* Na$_{3}$Li$_{3}$TePo$_{2}$ (space group No. 44): r2SCAN meta-GGA (remark: doubtful) directionally averaged hole effective mass (harmonic mean) 0.530 mₑ
* K3Sc3Se2STe3 (space group Cm): DFT-LDA directionally averaged hole effective mass (harmonic mean) 0.286 mₑ, enthalpy of mixing ΔH$_{mix}$ from the R3m end members KScSeTe and KScSTe 0.893 meV per atom
* HfSiC$_{2}$ (space group No. 186): r²SCAN+rVV10 directionally averaged hole effective mass (harmonic mean) 0.496 mₑ
* RbCN (space group No. 59): DFT-LDA directionally averaged hole effective mass (harmonic mean) 2.828 mₑ, arithmetic mean of the Voigt and Reuss shear moduli 5.07 GPa, Hill Young's modulus E$_{H}$ 14.00 GPa, ν$_{VRH}$ 0.381, polycrystalline longitudinal sound velocity 3.173 km/s
* Li2TlNO4 (space group I-42m): DFT (PBEsol) (remark: doubtful) directionally averaged hole effective mass (harmonic mean) 0.665 mₑ
* Sc$_{2}$InAl$_{3}$N$_{6}$ (space group No. 164): WC directionally averaged hole effective mass (harmonic mean) 0.637 mₑ
* BiNbO$_{4}$ (bismuth orthoniobate) (space group No. 141): LAK directionally averaged hole effective mass (harmonic mean) 0.646 mₑ
* FrLuTe$_{2}$ (space group No. 194): mBEEF directionally averaged hole effective mass (harmonic mean) 0.440 mₑ